Computed values

When C on O's site next to Sr on Hf's site in monoclinic HfO2 (space group P21/c) (charge -1, spin 1/2, on the O site with 3 Hf at a mean 2.08 Å, about C1 symmetry, nucleus: O with 3 Hf at 2.04 to 2.15 Å, 2.71 Å from the atom with the most spin) is calculated with PBEsol on HSE06 geometries (remark: the sign means little, as η is near 1), the oxygen-17 quadrupole coupling constant (QCC) is 0.51 MHz. We ran PBE0-D3(BJ)/SMD//B3LYP-D4 on the aqueous cleavage of the Ge-H bond of GeH(SiH3)(OH)-H (a cluster model of SiGe) by OH⁻ (3 further explicit waters, etchant at 1 mol/L, associative path) (remark: this method missed its lab check; the change with temperature is unreliable; rough, as its top isn't a saddle; ωB97M-V's barriers for Ge and SiGe are far above those from measured etch rates) and found that its log10 of the reaction rate per bond in 1/s from the Eyring equation at 80 °C with 1 M etchant is -2.8. When a free-standing 5.06 nm thick (110) film of NiAl (space group Pm-3m) (25 atomic layers) is calculated with RPBE on rescaled r²SCAN geometries, the N(EF) is 0.437 states/(eV atom). We ran LAK on r²SCAN geometries on an O atom (bonded to 2 Ga and 1 Zn; 3.78 Å from the defect) at an O vacancy holding two H (charge 0; as two H on metals; the missing O was bonded to 3 Ga; nearest metals Ga at 1.9 Å, Ga at 2.1 Å, Ga at 2.6 Å, Ga at 3.0 Å and Ga at 3.4 Å) in amorphous oxide of Ga and Zn in the atomic ratio 5:1 (remark: such values missed their lab check; a learned potential made the glass; the sign means little, as η is near 1) and found that its NQCC C_Q for ¹⁷O is -4.13 MHz. When a single Cl-for-O substitution in an amorphous oxide with cation composition In:Ga:Zn = 10:1:1 (on a threefold-coordinated O site with In neighbors at 2.01, 2.12 and 2.14 Å in the pristine host) is calculated with DFT (r2SCAN) (remark: a learned potential made the glass; not checked against measurements; one site in one model; includes a lasting rearrangement of the glass), the reaction energy Er for occupying the vacant O site from ½Cl2 (charge state going from 0 to +1, electron chemical potential at the CBM, negative if downhill) is -2.13 eV and the reaction energy Er for occupying the vacant O site from ½Cl2 (charge state going from +2 to +1, electron chemical potential at the CBM, negative if downhill) is -2.01 eV. When the reaction Si2Cl6* → 2 SiCl3* on Si-terminated tetragonal MoSi2(112) precovered with 3.2 PF3 per nm² (slab cell with a surface area of 1.24 nm²) is calculated with rev-vdW-DF2 (remark: this method missed its lab check on clean surfaces' barriers; a lower path may have been missed; only an estimate, as no saddle converged), the ETS relative to the gas-phase reactant is -0.08 eV. When a sodium atom occupying a strontium lattice site adjacent to a sodium atom occupying a strontium lattice site (NaSr–NaSr) in tetragonal strontium titanium oxide (charge -1, spin 1/2, about C1 symmetry, nucleus: O with 2 Ti at 1.89 to 2.08 Å and 2 Sr at 2.63 to 2.73 Å, 2.65 Å from the atom with the most spin, mean of 2 alike) is calculated with r²SCAN on HSE06 geometries (remark: this charge is never the stable one; some of the distortion may be the host's own), the oxygen-17 quadrupole coupling constant (QCC) is -1.84 MHz and the ∫(ρ↑ − ρ↓) dV over the atom's Voronoi cell is 0.097 electrons. When the reaction SiBr* + H* → HBr* + Si* on Si/Ti-terminated C54-TiSi2(131) (axes a < b < c) is calculated with harmonic transition-state theory on rev-vdW-DF2 (remark: this method missed its lab check on barriers; a lower minimum lies just before the saddle; the saddle is mainly another motion than the bond's breaking), the log10 of the forward rate constant in s⁻¹ at 200 °C, per site at unit coverages is 10.0, the log10 of the forward rate constant in s⁻¹ at 300 °C, per site at unit coverages is 10.6 and the log10 of the forward rate constant in s⁻¹ at 400 °C, per site at unit coverages is 11.1. We ran DFT (r2SCAN) on an In atom (bonded to 5 O; 3.07 Å from the defect) at interstitial H (charge -1; as a hydroxyl; nearest metals In at 2.4 Å, Zn at 2.4 Å, In at 2.5 Å, Ga at 2.6 Å and In at 3.1 Å) in amorphous In-Ga-Zn oxide (In:Ga:Zn = 3:2:1) (remark: not checked against measurements; a learned potential made the glass; metals trap two of the electrons, and in HSE06 such forms are almost never as stable as charge +1; without the cell's charged background, about 0.2 eV higher per unit of positive charge; with the core hole its sign may differ) and found that its In 1s binding energy shift without final-state effects, relative to the In average in the defect-free film is -0.20 eV and its initial-state chemical shift of the In 1s XPS binding energy from the same atom's defect-free value is 0.10 eV. We ran PBE0-D3(BJ)//ωB97X-D3(BJ) (ωB97X-V for some structures) on the gas-phase ligand-exchange reaction WHBr4 + BH3 → WH2Br3 + BH2Br (remark: not checked against measurements; a far lower saddle may exist; strong spin-orbit coupling is left out) and found that its transition-state enthalpy at 298 K relative to the separated reactants, doublet path, step 2 of 2 is -48.8 kJ mol⁻¹. We ran DFT (r2SCAN) on a barium atom occupying a boron lattice site (BaB) in Al7BN8 (space group Cm, no. 8) (alloy with an ordered atomic arrangement) (remark: this charge state isn't settled) and found that its d_min(Ba–N), q = +2 is 2.41 Å, its Δr(Ba) from the lattice site, q = +2 is 0.12 Å, its d_min(Ba–N), q = 0 is 2.42 Å, its Δr(Ba) from the lattice site, q = 0 is 0.08 Å, its d_min(Ba–N), q = -1 is 2.46 Å and its Δr(Ba) from the lattice site, q = -1 is 0.06 Å. We ran DFT (r2SCAN) on hydrogen at the Σ19 (331)[1-10] symmetric tilt grain boundary in face-centered cubic copper (one segregated atom for every 1.11 nm² of boundary) (remark: only its sign was checked against measurements) and found that its Rice-Wang change in work of separation per solute atom, solute at its most stable site on either fracture surface (negative if embrittling) is -0.58 eV and its change in work of separation per area, solute in the most favourable surface site on either side of the fracture is -0.08 J m-2. We ran r²SCAN with HSE06 band edges + a polaron self-interaction correction on Gd on Zr's site in HfZrO4 (space group P21) (an ordered alloy) (remark: the carriers may be the host's own; a charge may not be stable; the host's gap may be too narrow; the carriers probably lie mostly on the host's atoms; this method missed its lab check; 4f levels left out) and found that its (+/0) defect level above the top of the valence band is 0.67 eV. When a nitrogen atom occupying an oxygen lattice site adjacent to a tantalum atom occupying a zirconium lattice site (NO–TaZr) in monoclinic zirconium oxide (space group P2_1/c, no. 14) (most favourable atomic arrangement for each defect charge) is calculated with hybrid DFT (HSE06) (remark: the pair may not be bound; the supercell may bias an open shell's anisotropy; not checked against measurements), the lowest principal value of the defect elastic dipole, q = +3, Fermi energy at the valence-band maximum (expansion positive) is -5.4 eV, the intermediate principal value of the elastic dipole tensor (positive = expansive) for charge state +3, Fermi level at the VBM is -0.9 eV and the highest principal component of the elastic dipole tensor, P_max (charge state +3, Fermi level at the valence band maximum, positive for expansion of the host) is 9.0 eV. We ran LC-ωPBE-D3(BJ)/SMD//B3LYP-D4 on the NH3-assisted hydrolysis of the Si-O bond of Si(OH)3-OH in aqueous solution (microsolvated by 3 extra waters, 1 mol/L etchant, associative route) (remark: this method missed its lab check) and found that its ΔGPC relative to isolated reactants (T = 25 °C) is 27.5 kJ mol⁻¹. When the reaction Ti(HCl)(NH2)CpCl* → Ti(NH2)CpCl* + HCl* on N/Ti-terminated TiN(100) is calculated with harmonic transition-state theory on r²SCAN+rVV10//rev-vdW-DF2 (remark: the same calculation in rev-vdW-DF2 missed its lab check on barriers; close to its periodic image, so may depend on the cell's size; a reactant or product has no intact minimum), the decadic logarithm of the forward rate coefficient in s⁻¹ at 200 °C is 9.7, the decadic logarithm of the forward rate coefficient in s⁻¹ at 300 °C is 10.3 and the decadic logarithm of the forward rate coefficient in s⁻¹ at 400 °C is 10.7. We ran RPBE//rev-vdW-DF2 on BH2 on (CH3)3CN/Mo(321) at a precoverage of 3.0 (CH3)3CN/nm² (slab cell with a surface area of 1.67 nm²) (remark: the same calculation in rev-vdW-DF2 missed its lab check on clean surfaces; the layer rearranges into a lower form than its reference; the search may have missed a lower arrangement of the layer) and found that its formation energy ΔEf with respect to gaseous BH3 and H2 is -2.35 eV. When LiF (space group Fm-3m) (in tension along [111], other stresses relaxed) is calculated with DFT (r2SCAN), the frequency of the softest non-translational phonon mode in a small supercell under 15% tensile strain (negative values denote imaginary modes) is 2.38 THz. When rutile TiO2 with 4 Ti replaced by Mg and 8 by Sb in a supercell of 12 formula units (most stable configuration found, cell and ions fully relaxed, P42/mnm symmetry) is calculated with HSE06 on r²SCAN+rVV10 geometries (remark: not checked against measurements), the calculated VBM–CBM gap is 3.25 eV. We ran DFT (r2SCAN) on a Ga atom (bonded to 4 O; 2.25 Å from the defect) at interstitial H (charge -1; as a hydroxyl; nearest metals Ga at 2.3 Å, Ga at 2.5 Å, Ga at 2.7 Å, Ga at 2.8 Å and Ga at 3.0 Å) in amorphous Ga2O3 (remark: such values missed their lab check; a learned potential made the glass; metals trap two of the electrons; includes a lasting rearrangement of the glass) and found that its gallium-71 quadrupolar coupling C_Q is -24.6 MHz and its electric-field-gradient (EFG) asymmetry η is 0.74. When a palladium atom occupying an arsenic lattice site (PdAs) in monoclinic arsenic(III) selenide (space group P2_1/c, no. 14) (4e Wyckoff site, 3 Se neighbours, mean distance 2.42 Å) is calculated with r²SCAN+rVV10 with HSE06 band edges (remark: a further charge may be stable), the max. stable charge state q is 1 e and the lowest stable charge state is -3 e. We ran LAK with a full core hole on r²SCAN geometries on an O atom (neighbours Ga at 1.75 Å (which has 3 O), Zn at 1.98 Å (5 O), Zn at 2.01 Å (4 O); 3.06 Å from the defect) at an O vacancy (charge +2; the missing O was bonded to 2 Ga and 1 Zn; nearest metals Ga at 2.3 Å, Ga at 2.8 Å, Zn at 3.4 Å and In at 4.0 Å) in low-density a-InGaZnO4 model with ρ = 5.24 g·cm⁻³ (broadened by 1 eV, energy scale aligned to the experimental peak of ZnO) (remark: such values missed their lab check; a learned potential made the glass) and found that its O K-edge absorption onset at a cross section of 0.25 Mb is 529.96 eV, its centroid energy of the O K-edge absorption spectrum between 528 and 548 eV is 538.31 eV, its O K-edge XAS peak position (1st of 3 peaks) is 530.5 eV, its photon energy of O K-edge absorption peak 2 of 3 is 534.0 eV and its photon energy at the 3rd of 3 O K-edge absorption maxima is 538.9 eV. We ran HSE06 (relaxed in HSE06) on a single N-for-O substitution in an amorphous oxide with cation composition In:Ga:Zn = 4:1:1 (in place of an O atom that was bonded to four In atoms at 2.05, 2.18, 2.26 and 2.46 Å) (remark: a learned potential made the glass; not checked against measurements, and a related check on crystals missed; one site in one model) and found that its reaction energy Er for occupying the vacant O site from ½N2 (charge state going from +2 to -1, electron chemical potential at the CBM, negative if downhill) is 2.47 eV. When a magnesium atom occupying a gallium lattice site adjacent to the nitrogen vacancy (MgGa–VN) in gallium(III) nitride (net spin moment: 0 μB for charge +2, 1 μB for charge +1) is calculated with HISS (remark: one charge is never the lowest (negative U); such barriers missed their lab check, and real ones can be far lower), the non-radiative electron-capture barrier by Marcus theory, starting from charge state +2 is 0.80 eV, the classical barrier for hole capture at charge state +1 (configuration-coordinate diagram) is 0.03 eV and the hole capture barrier from Marcus theory (initial charge state +1) is 0.02 eV. When nitrogen trapped by the carbon vacancy in dimolybdenum carbide (space group Pbcn, no. 60) (N in 6-fold Mo coordination) is calculated with r²SCAN+rVV10 on rescaled r²SCAN geometries (remark: not checked against measurements; the lowest interstitial has a host atom off its site, which may take a high barrier to reach; in the undisturbed crystal it would dissolve less, bind to vacancies more strongly and perhaps move faster), the ZPE-uncorrected E_bind(N_i–vacancy) with attraction taken as positive is 2.06 eV and the N–vacancy binding energy (relative to interstitial N, positive for attraction, with r2SCAN ZPE correction) is 2.05 eV. When a hydroxyl's O at interstitial H (charge -1; with two electrons trapped on metals) in amorphous oxide of In and Zn in the atomic ratio 1:2 is calculated with HSE06 on r²SCAN geometries (remark: such values missed their lab check; a learned potential made the glass; most sites may ionize in a larger cell; most sites include a lasting rearrangement of the glass; most sites are probably less stable than at charge +1), the average magnitude of C_Q = e²qQ/h for ¹⁷O over the 8 sites with a bonding environment of 1 In and 2 Zn is 5.53 MHz, the mean abs(C_Q) of ¹⁷O over 3 sites coordinated by 2 Zn is 5.61 MHz and the mean abs(C_Q) of ¹⁷O over 7 sites coordinated by 3 Zn is 5.86 MHz. We ran ωB97M(2) with measured sublimation enthalpies on the reaction Ir(CH2CHCH2)(CO)3(g) → Ir(s) + 3/2 C2H2(g) + 3 CO(g) + H2(g) (remark: the same calculation in ωB97M-V missed its lab check) and found that its ΔH(298 K) of reaction is 4.87 eV. When a Zn atom (bonded to 4 O; to 5 O without the defect; 2.33 Å from the defect) at interstitial H (charge +1; as a hydroxyl; nearest metals Zn at 2.3 Å, Ga at 2.4 Å, Zn at 2.5 Å, Ga at 2.6 Å and Zn at 3.1 Å) in a-InGaZnO (In:Ga:Zn = 1:1:4) is calculated with DFT (r2SCAN) (remark: such values missed their lab check; a learned potential made the glass; includes a lasting rearrangement of the glass; the sign means little, as η is near 1), the ⁶⁷Zn NQCC (C_Q) is -9.8 MHz and the electric-field-gradient (EFG) asymmetry η is 0.95. We ran DFT (LDA) on polar orthorhombic (Pca21) HfO2 with Si on 6.25% of the cation sites and Sn on 6.25% of the cation sites (stress-free, one quasi-random Hf28Si2Sn2O64 cell, single domain, axis 1 the long one and 3 along the polarization as counted from fluorite) (remark: not checked against measurements; the polar phase is strongly distorted) and found that its C11 is 272 GPa, its C22 is 408 GPa, its C33 is 383 GPa, its C23 is 152 GPa, its C13 is 84 GPa and its C12 is 142 GPa. We ran LAK on r²SCAN geometries on an O atom (bonded to 1 Ga and 2 Zn; 3.36 Å from the defect) at interstitial H (charge -1; as H on metal; nearest metals Zn at 1.7 Å, Zn at 1.8 Å, Zn at 2.9 Å, Zn at 3.0 Å and Ga at 3.1 Å) in amorphous oxide of Ga and Zn in the atomic ratio 1:5 (remark: such values missed their lab check; a learned potential made the glass; usually not the lowest form at this charge) and found that its NQCC C_Q for ¹⁷O is 3.82 MHz. We ran HSE06 at r²SCAN's lattice on a carbon atom occupying a silicon lattice site adjacent to the silicon vacancy (CSi–VSi) in zinc blende SiGe (space group F-43m, no. 216) (an ordered alloy, charge -1, Cs symmetry, local vibrational mode: the 3rd highest of 3) (remark: the ground state's spin is unsure; the cell may be too small) and found that its harmonic wavenumber for a supercell of 64 lattice sites with single-k-point sampling is 549 cm-1. We ran binary-encounter-Bethe (BEB) theory on G0W0 levels//ωB97X-D3(BJ) on gaseous GaHEt2 (name: diethylhydridogallium) (remark: not checked against measurements) and found that its rate coefficient for ionization by electron impact (Maxwell–Boltzmann distribution, k_BT_e = 2 eV) is 4e-16 m³/s, its rate coefficient for ionization by electron impact (Maxwell–Boltzmann distribution, k_BT_e = 3 eV) is 3.3e-15 m³/s, its rate coefficient for ionization by electron impact (Maxwell–Boltzmann distribution, k_BT_e = 5 eV) is 2.2e-14 m³/s and its rate coefficient for ionization by electron impact (Maxwell–Boltzmann distribution, k_BT_e = 10 eV) is 1.1e-13 m³/s.